Calculated properties

LAK ΔSCF on r2SCAN geometries gives a Hf atom (bonded to 5 O at 1.90 to 2.31 Å; 2.3 Å from the defect's centre; 3.0 Å into the monoclinic HfO2(010) from the electrode's outer plane) at an O vacancy (2.0 Å into the monoclinic HfO2(010) from the electrode's outer plane) in a stack of monoclinic HfO2(010) between TiN(001) electrodes with 3.7 more O per nm² (remark: atoms' shifts narrowly missed their lab check; one small model of the interface; a lower structure may be missing; a final state screened by an electron from the metal, up to 1 eV under the poorly screened one; the oxide's binding energies are probably too high) a Hf 4f XPS binding energy difference (solid vs. Fermi level minus gas-phase HfF4 vs. vacuum level) of -8.48 eV.